Calculated properties

FeAsS [P21/c] (+4.5% shear deformation between [100] and [010]) was studied in GGA-PBEsol, where its ⟨dNN⟩ equals 2.215 Å, its minimum distance from S to its nearest neighbors equals 2.141 Å and its maximum first-shell bond length around sulfur equals 2.415 Å.